Computed values

Formula; Symmetry; Case; Method; Volume [Å3/atom]
MgIn2; I4/mmm, No. 139; ε_[110] = +3%, uniaxial; PBEsol; 23.6
CrVCo4Al2; R-3m, No. 166; -; PET-OMat-S (machine-learned potential); 11.7
FeRu7; Fm-3m, No. 225; -; MACE-MPA-0 (machine-learned potential); 13.7
NbAg7; Fm-3m; -; HSE06; 17.8